Calculated properties

r2SCAN gives a-Zn0.6In0.2Sn0.2O1.3 (remark: a learned potential made the glass) a dielectric constant κ (static) of 14.4.